Calculated properties

- α-Al2O3, Hf_Al–Zn_Al center, charge -1, spin 1/2, about C1 symmetry, nucleus: Al with 6 O at 1.78 to 2.01 Å, 3.63 Å from the atom with the most spin: PBEsol on HSE06 geometries (remark: the isotropic part lacks core polarization) isotropic ²⁷Al hyperfine coupling a 61.6 MHz, axial ²⁷Al hyperfine coupling b (A∥ = a + 2b) 1.28 MHz
- 2H-AlN, Ga_Al–V_Al center, charge -2, spin 1/2, about Cs symmetry, nucleus: Al with 4 N at 1.86 to 1.90 Å, 1.86 Å from the atom with the most spin, mean of 2 alike: HSE06 (remark: the isotropic part lacks core polarization) isotropic ²⁷Al hyperfine coupling a -29.1 MHz, axial ²⁷Al hyperfine coupling b (A∥ = a + 2b) 1.29 MHz